Simulation summary

gas-phase dissociation BCl3(thf)⁺ → BCl3⁺ + THF, thf: tetrahydrofuran
functional: ωB97M-V//ωB97X-D3(BJ)
remark: not checked against measurements
dissociation energy at 0 K: 2.57 eV

the gas-phase dissociation Mo(OH)⁻ → Mo + OH⁻
functional: ωB97M-V//ωB97X-D3(BJ)
remark: not checked against measurements
dissociation energy at 0 K: 2.65 eV

gas-phase dissociation Ta(SiMe3)Cl4⁺ (rearranged) → TaCl4⁺ + SiMe3
functional: ωB97M-V//ωB97X-D3(BJ)
remark: not checked against measurements
dissociation energy at 0 K: 2.28 eV

the gas-phase dissociation MoCl3(NMe2)⁻ → MoCl2(NMe2) + Cl⁻
functional: ωB97M-V//ωB97X-D3(BJ)
remark: not checked against measurements
dissociation energy at 0 K: 2.06 eV

gas-phase dissociation 1-C4F8⁻ → CF2CFCF2⁻ + CF3, parent molecule: octafluoro-1-butene
functional: ωB97M-V//ωB97X-D3(BJ)
remark: not checked against measurements
dissociation energy at 0 K: 2.70 eV

the gas-phase dissociation ZrF3(NH2)⁻ → ZrF2(NH2)⁻ + F
functional: ωB97M-V//ωB97X-D3(BJ)
remark: not checked against measurements
dissociation energy at 0 K: 6.28 eV

gas-phase dissociation In(allyl)Me2⁺ → In(allyl)Me + CH3⁺
functional: ωB97M-V//ωB97X-D3(BJ)
remark: not checked against measurements
dissociation energy at 0 K: 5.35 eV

the gas-phase dissociation CF3OCF=CF2⁻ → CF3OCCF2 + F⁻, parent molecule: perfluoro(methyl vinyl ether)
functional: ωB97M-V//ωB97X-D3(BJ)
remark: not checked against measurements
dissociation energy at 0 K: 2.28 eV

the gas-phase dissociation ZrCl4(PH3)⁺ → ZrCl4 + PH3⁺
functional: ωB97M-V//ωB97X-D3(BJ)
remark: not checked against measurements
dissociation energy at 0 K: 0.53 eV

reaction In(OH)3⁺(g) → In(OH)2(g) + OH⁺(g)
functional: ωB97M-V//ωB97X-D3(BJ)
remark: not checked against measurements
dissociation energy at 0 K: 6.27 eV

the gas-phase dissociation Ga(C5Me5)Me2⁻ (rearranged) → Ga(C5Me5)Me⁻ (rearranged) + CH3
functional: ωB97M-V//ωB97X-D3(BJ)
remark: not checked against measurements
dissociation energy at 0 K: 1.61 eV

gas-phase reaction ZnHCl⁻ → ZnCl + H⁻
functional: ωB97M-V//ωB97X-D3(BJ)
remark: not checked against measurements
dissociation energy at 0 K: 2.91 eV